First-principles data

## gas-phase reaction YCp2Me → YCp2 + Me
a collision-limit estimate on PBE0-D3(BJ) results
remark: not checked against measurements
log10 of an upper bound on the high-pressure rate constant in s⁻¹ (200 °C): -13.1
log10 of an upper bound on the high-pressure rate constant in s⁻¹ (300 °C): -7.7
log10 of an upper bound on the high-pressure rate constant in s⁻¹ (400 °C): -4.0

## the aqueous cleavage of the Si-C bond of SiF3-CH3 (a cluster model of a low-k organosilicate) by OH⁻, 3 further explicit waters, etchant at 1 mol/L, associative path
r2SCAN-D4/SMD//B3LYP-D4 results
remark: this method missed its lab check
Gibbs energy barrier at 25 °C (largest rise from the reactants or any minimum reached first): 125.2 kJ/mol
log10 of the Eyring rate per bond in s⁻¹ (25 °C, 1 mol/L of etchant): -9.1

## W in #229, pure shear stress on the (123) plane in the [11-1] direction
GGA-PBEsol results
remark: the same calculation in r2SCAN missed its lab check
ideal shear strength (first peak of the true stress): 21.0 GPa

## aqueous cleavage of the Ta-N bond of TaO(OH)2-NHTaO(OH)2 (a cluster model of the oxidised surface of a nitride of Ta) by HO2⁻ (keeping its O-O bond), 3 additional explicit waters, etchant concentration 1 mol/L, via initial coordination of the entering group to the metal
ωB97M-V/SMD//B3LYP-D4 results
remark: this method missed its lab check; a lower path may exist; the metal has fewer neighbors than in many solids, so may react far more easily than its film; the metal may hold too few waters; ωB97M-V's barriers on metals are below measured ones; forms with a further bridge, which can be much lower, were left out
gas-phase electronic part of the Gibbs energy barrier at 25 °C: 89.9 kJ/mol
continuum solvation part of the Gibbs energy barrier at 25 °C: -36.7 kJ/mol
zero-point part of the Gibbs energy barrier at 25 °C: 1.3 kJ/mol
thermal enthalpy part of the Gibbs energy barrier at 25 °C: -0.9 kJ/mol
entropic (-TΔS) part of the Gibbs energy barrier at 25 °C: 1.2 kJ/mol

## densified a-SiO2 with one extra Al atom, ε_F = E_g/2, referenced to the VBM
r²SCAN results
remark: not checked against measurements; the glass is a bond-switching model
most stable charge state: 1 e

## *CH3C(C)CHC(CH3)CH2O → *CH3C(C)CHC(CH3)CHO + *H over Ru(0001)
RPBE//rev-vdW-DF2 results
activation barrier from the adsorbed reactant: 0.68 eV

## clean Co(0001) single-crystal surface, ordered monolayer of the thiol C11H24OS (R-SH → RS* + ½ H2, R = 11-hydroxyundecyl), coverage 4.76 molecules nm⁻², 1 per surface cell
rev-vdW-DF2 results
remark: this kind of calculation missed its lab check; such changes were mostly too negative
change in work function on coating: -2.58 eV

## chlorine loss from adsorbed SiH2Cl2 (SiH2Cl2* → SiH2Cl* + Cl*) on the Si/Ti-terminated C54-TiSi2(131) slab with bulk axes a < b < c
rev-vdW-DF2 results
remark: it probably has a faster way to split
Si-Cl distance in the transition state (breaking bond): 3.73 Å
magnitude of the transition state's imaginary frequency (rigid slab): 59 cm-1
net Bader charge on the adsorbate in the transition state: -0.93 e
zero-point correction to the forward barrier: 0.00 eV

## freestanding (001)-oriented Hf0.5Zr0.5O2 thin film 6 cation layers thick, cut from the ferroelectric orthorhombic Pca2_1 phase, polar axis c, Hf and Zr in alternate planes, 1×2 cell, with 2 × (OH⁻ added on the positive face and H⁺ added on the negative face), doped with 2 N for O and 1 O vacancy per 53 Å² cell, dopants in the outermost cation layer at the polarization's positive face
PBEsol on r2SCAN+rVV10 geometries results
remark: not checked against measurements; includes a lasting rearrangement of the host; sensitive to the arrangement of H
change on doping in the vacuum-level step (polarization's positive face minus polarization's negative face): 0.32 eV

## amorphous SiO2 with 4.1 OH groups/nm², C atom (in a molecule with no bond to the surface; bonded to O and 2 C; one of 2 alike) of intact adsorbed hexafluoroacetylacetone (enol), coverage 0.69 × 10¹⁴ cm⁻²
PBEsol ΔSCF on r2SCAN+rVV10 geometries results
remark: its lab check passed, but had no case like this; one small patch, and a learned potential made the glass; the surface is metastable, as it has a lower form
core-level C 1s binding energy (from the vacuum level of the adsorbate-free surface, calibrated to one measured line): 293.63 eV

## amorphous SiCN:H with a hydrogen content of 21 at.% (simulation cell Si46N32C26H28), one Kr atom, site: bottleneck of one cell, ring atoms: 6 Si, 3 C, 3 N, center to nearest atom of undisturbed glass: 0.7 Å, closest contact: Kr–H 2.34 Å
r2SCAN+rVV10 results
remark: the glass is a bond-switching model; bonds of the glass change
length of the hop over the barrier: 4.7 Å
largest net move of an atom of the glass in the hop over the barrier: 1.3 Å
barrier of that single hop from its shallower side (at coarser settings): 2.61 eV
barrier of that single hop from its deeper side (at coarser settings): 2.93 eV

## the reaction SiCl4* → SiCl3* + Cl* on Ni-terminated δ-Ni2Si(100) (axes b < a < c)
rev-vdW-DF2 results
remark: not checked against measurements
reaction energy (each species adsorbed separately): -1.15 eV

## aqueous cleavage of the Si-O bond of Si(OH)2-O in the ring Si(OH)2O(Si(OH)2O) (a cluster model of strained SiO2) by acid hydrolysis with H3O⁺, microsolvated by 3 extra waters, 1 mol/L etchant, associative route
r2SCAN-D4/SMD//B3LYP-D4 results
remark: this method missed its lab check; probably too high, as the hydronium must stay beside the bond
Gibbs energy of the reactant complex relative to the separated reactants (25 °C): 25.9 kJ/mol
Gibbs energy of the first transition state relative to the separated reactants (Si-O forms, 25 °C): 35.6 kJ/mol
Gibbs energy of the intermediate relative to the separated reactants (adduct, 25 °C): 33.1 kJ/mol
Gibbs energy of the product complex relative to the separated reactants (25 °C): -61.0 kJ/mol

## monoclinic P21/c Hf0.5Zr0.5O2 with 6.25% Sc substitution on the cation sublattice and, on the O sublattice, 1.56% charge-compensating plus 1.56% uncompensated vacancies, stress-free, Hf15Zr15Sc2O62 SQS supercell, one configuration
r2SCAN+rVV10 results
effective coordination number of O: 3.4
mean bond length of O: 2.130 Å

## bare (100) face of Si0.5Ge0.5 reconstructed into a p(2×2) pattern of tilted dimers, one impact of a neutral 25 eV Ar atom, incident along the normal, aimed at a point 0.1 Å from the highest Si atom, on a line that passes 0.10 Å from Si 0.9 Å below the top and 1.97 Å from Ge 3.1 Å below the top, slab at 0 K, depths below the host's highest atom, negative above it
r2SCAN molecular dynamics results
remark: one trajectory, not a mean
gain in potential energy (at 275.6 fs): 12.79 eV
gain in potential energy (at 443.5 fs): 12.22 eV

## the reaction cod* → cyclo[CH2CH2CHCHCH2CHCHCH]* + H* on Cu(111), cod: 1,5-cyclooctadiene
RPBE//rev-vdW-DF2 results
remark: the reactant is unbound in this method, so this means little
activation barrier from the adsorbed reactant: 1.26 eV

## the reaction CH3C(CH2)NCCH3* → CH3C(CH)NCCH3* + H* on Si-terminated CoSi2(111)
harmonic transition-state theory on optB88-vdW//rev-vdW-DF2 results
remark: the same calculation in rev-vdW-DF2 missed its lab check on barriers
log10 of the forward rate constant in s⁻¹ (200 °C): 7.4
log10 of the forward rate constant in s⁻¹ (300 °C): 8.1
log10 of the forward rate constant in s⁻¹ (400 °C): 8.6
log10 of the backward rate constant in s⁻¹ (300 °C, per site at unit coverages): 8.0

## Pca2₁ HfO2 with 3.12% Nb on cation sites and 1.56% N on anion sites, unstressed, one Hf31NbO63N SQS, uniform polarization inversion, SA-type oxygen displacement across the cation planes, Pbcm structure on the path
r2SCAN+rVV10 results
volume per cation site (at the transition state): 32.27 Å³
calculated band gap (at the transition state): 3.76 eV

## Mg/Zr co-substituted wurtzite AlN with cation-site fractions of 8.33% Mg and 8.33% Zr, (0001) film, biaxial strain ε = -1%, one Al40Mg4Zr4N48 quasirandom cell, no domain walls
r2SCAN+rVV10 results
clamped-ion piezoelectric constant e33: -0.51 C/m²
internal-strain part of the piezoelectric constant e33: 2.20 C/m²
clamped-ion elastic constant C33: 446 GPa

## gas-phase reaction Hf(MeCp)2(CH3)2 + cyclo[OSiH2OSiH2] → Hf(OSiH2OSiH2CH3)(MeCp)2(CH3), second reactant: a molecular model of a siloxane ring of two Si; surface modeled: silica
ωB97M-V//ωB97X-D3(BJ) results
Eckart tunneling factor at the highest transition state (100 °C): 1
Eckart tunneling factor at the highest transition state (200 °C): 1
Eckart tunneling factor at the highest transition state (300 °C): 1
Eckart tunneling factor at the highest transition state (400 °C): 1

## interstitial H in a-InGaZnO4 at a reduced density of 5.24 g/cm³
HSE06 (relaxed in HSE06) results
remark: a learned potential made the glass; the activation energy is too high, to judge by measurements
standard deviation over samples of the long-range migration barrier from the deepest site (charge +1): 0.16 eV

## gas-phase dissociative electron attachment e⁻ + AlMe(NiPr2) → Al(NiPr2) + CH3⁻
B2GP-PLYP-D3(BJ)//ωB97X-D3(BJ) results
remark: not checked against measurements
thermochemical threshold energy at 0 K: 1.65 eV

## hcp Ti(0001) / C54 TiSi2(001) junction, bottom first and top last, 19:7 matched surface cells, strain ε_max = 0.9%, close-packed directions offset by 11° from each crystal to the one above, unit cell with a shortest and c longest
r2SCAN + Landauer transport results
remark: this method missed its lab check on sharp joins of pure metals; an idealized interface; may not be converged
specific resistance: 3.82 fΩ m²
mean electron reflection probability (incident from the lower Ti): 73.4 %
mean electron reflection probability (incident from the upper TiSi2): 65.5 %
Landauer conductance per area: 0.1818 ×10¹⁵ S/m²

## one K atom on free-standing monolayer 1H-MoS2 with a 21.8° tilt boundary of pentagons and heptagons, with Mo-Mo bonds
HSE06+rVV10 on r2SCAN+rVV10 geometries results
remark: not checked against measurements
barrier to pass through the sheet from where it lands: 7.46 eV